First-principles data

(101) surface of α-cristobalite SiO2 with 4.9 Q³ silanols/nm², loss peak (mostly the antisymmetric Si-O stretch of O bonded to two Si) in the infrared difference spectrum (after less before, reacting groups only, field normal to the surface, 20 cm-1 line width) of the step O-SiMe3* + SiCl4 → O-SiCl3* + SiMe3Cl (earlier: SiMe3(NMe2) binds at O-H and loses NMe2 as HNMe2), lateral cell size 1.6 nm²
functional: r2SCAN+rVV10
remark: not checked against measurements; the product may have lower forms
infrared intensity lost (per cell, as that of one line of the same height): 350 km/mol